Simulation summary

Within GGA-PBEsol, the lithium sodium gold oxide Li$_{2}$NaAuO in P4/mmm is found to have a ΔE$_{f}$ of -1.00 eV/atom.
Within HSE06, NbMo$_{7}$ intermetallic in Im$\bar{3}$m (remark: doubtful: it includes the strain energy of another functional's geometry) is found to have a ΔE$_{f}$ of -0.05 eV/atom.